Calculated properties

PET-OMAD-S (machine-learned potential) gives ScTi5 [P-62m] an elastic constant C44 of 37.66 GPa, a Poisson's ratio (Hill average) of 0.304, a longitudinal speed of sound in a polycrystal of 5.688 km/s, a transverse speed of sound in a polycrystal of 3.018 km/s and an elastic Debye temperature of 385.4 K.

DFT (r2SCAN) predicts that CrNi2Ag [P4/mmm] has a lowest optical phonon at the zone centre (negative if imaginary) of 99.97 cm⁻¹.